First-principles data

crystal  space group  theory  result
AgAu4Zn4  I4/m  r²SCAN  Au–Zn nearest-neighbor distance 2.64 Å; Ag–Zn nearest-neighbor distance 2.82 Å
Rb3PrPm2O6  C2/m  r2SCAN shifted to the HSE06 gap  refractive index n (λ → ∞) 1.86; high-frequency dielectric constant 3.44; refractive index at a wavelength of 589 nm 1.89; zero-frequency electronic birefringence Δn(0) 0.081; optical anisotropy Δn (589 nm) 0.087; νd 36